First-principles data

At the r²SCAN level, RuLa₃C₃ in Cmcm shows a reflectance at a wavelength of 450 nm of 46 %, a reflectance at a wavelength of 550 nm of 42 %, a reflectance at a wavelength of 633 nm of 37 % and a reflectance at a wavelength of 650 nm of 37 %. At the r²SCAN+U level, CaNpO₈Se₂ in P-1 shows a magnetic moment of 0.00 μB per atom.